DFT results

Sn$_{2}$ZrHfSe$_{8}$, nanosheet by r²SCAN → enthalpy of mixing from the two-dimensional end members ZrSnSe$_{4}$ and HfSnSe$_{4}$ of the same structure type 0.109 meV per atom